Calculated properties

crystal, symmetry, theory, average volume per atom [Å3/atom]
O8Ti3Zr, C2/m, DFT-PBE, 11.3